First-principles data

[transition-state theory on rev-vdW-DF2//r²SCAN+rVV10] amorphous Si3N4 with 4.3 NH2 and 4.3 NH per 100 Å² of surface, reaction Mo(CO)6 → Mo(CO)5* + CO at a full inhibitor layer of benzotriazole (bound by benzotriazole + NH2* → C6H4N3* + NH3; 3.4 per nm²), less one molecule per cell,, lateral cell area 1.16 nm², under 10 Pa of gas (remark: not checked against measurements; its edge-sharing tetrahedra may be unusually reactive; one patch of a glass that a learned potential made; the slab has a lower form; with estimated vibrations): log10 of the net rate per site in s⁻¹, ignoring competing reactions (150 °C) = -14.8, log10 of the net rate per site in s⁻¹, ignoring competing reactions (250 °C) = -12.2, log10 of the net rate per site in s⁻¹, ignoring competing reactions (350 °C) = -10.4
[DFT (PBEsol)] hydroxylated α-Al2O3(0001) (15.3 bridging OH/nm²), band of the antisymmetric Hf-O stretch of O bonded to two Al and Hf (mixed with the skeletal bend at Al bonded to six O; one mode per cell) at the reacting site after the step O-H* + O-HfCl3* → (O)2HfCl2* + HCl (earlier: HfCl4 binds at O-H and loses Cl as HCl), 1.4 nm² surface cell (remark: not checked against measurements; the product may have lower forms; less sure, as it couples to atoms that were held; rough, from few k-points): infrared intensity (per cell, summed over both in-plane directions) = 1200 km/mol
[PBE0-D3(BJ)//ωB97X-D3(BJ)] gas-phase ion-pair formation e⁻ + Nb(NtBu)H → NbH⁻ + NtBu⁺ (rearranged) + e⁻ (remark: not checked against measurements; a ground state's spin is unsure): thermochemical threshold energy at 0 K = 10.62 eV
[a collision-limit estimate on r²SCAN-D4//PBE0-D3(BJ)] gas-phase reaction Pd(dmamp)2 → Pd(dmamp) + dmamp, dmamp: 1-dimethylamino-2-methyl-2-propoxo (remark: not checked against measurements): log10 of an upper bound on the high-pressure rate constant in s⁻¹ (200 °C) = -20.4, log10 of an upper bound on the high-pressure rate constant in s⁻¹ (300 °C) = -12.8, log10 of an upper bound on the high-pressure rate constant in s⁻¹ (400 °C) = -7.5
[r2SCAN meta-GGA] amorphous InGaZnO4 generated with a cooling rate of 3 K/ps, O atom (neighbours Ga at 1.82 Å (which has 3 O), Zn at 1.89 Å (4 O), In at 2.18 Å (6 O); 3.0 Å from the defect) at an O vacancy holding one H (charge 0; as H on metal; the missing O was bonded to 1 In, 1 Ga and 2 Zn; nearest metals Ga at 1.8 Å, Zn at 2.1 Å, In at 2.4 Å, Zn at 2.5 Å and Ga at 3.5 Å) (remark: a learned potential made the glass; it may ionize in a larger cell; this form is never the stable one in HSE06): net s spin on the atom (in its PAW sphere) = 0.005 electrons, net p spin on the atom (in its PAW sphere) = 0.060 electrons
[DFT (PBEsol)] rutile tin dioxide [#136], tantalum substitutional on tin, in the q = +1 charge state: on-site force constant of Ta (softest direction) = 20.4 eV/Å², on-site force constant of Ta (intermediate direction) = 25.3 eV/Å², on-site force constant of Ta (stiffest direction) = 33.5 eV/Å²
[r²SCAN+rVV10] clean W(110), full inhibitor layer of acetic acid (bound by AcOH → C2H3O2* + ½ H2), 1.48 nm² slab cell, inhibitor loading 7.4 molecules/nm²: mean length of the O-W bonds to the surface = 2.08 Å, mean Bader charge of a molecule's largest adsorbed fragment = -0.70 e, change in the cell's dipole moment from the uninhibited surface (positive if its positive end points outward) = 1.73 e Å
[ωB97M-V/SMD//B3LYP-D4] the second transition state in the aqueous cleavage of the Si-O bond of SiH2(OSiH3)-OSiH3 (a cluster model of hydrogen silsesquioxane) by water (helped by H3PO4), 3 further explicit waters, etchant at 1 mol/L, associative path; at this point: Si-O breaks and H transfer: Si-O Wiberg bond order (bond to the leaving group) = 0.38, intrinsic atomic orbital charge on the central Si = 1.33 e, intrinsic atomic orbital charge on the leaving O = -0.91 e